Computed values

wurtzite AlSb, biaxially strained by +1.5% in the (0001) plane
functional: optB88-vdW
hole mass (harmonic mean over directions): 0.197 m_e
energy relative to the unstrained cell: 4.725 meV/atom
mean in-plane stress, positive in tension: 1.637 GPa
observed: unstrained AlSb (zincblende, F-43m): hole mass = 0.4 m_e (300 K)

AlGaB2N4 [Amm2], +2% uniaxial strain along [001], other dimensions held
functional: LDA
hole mass (harmonic mean over directions): 0.621 m_e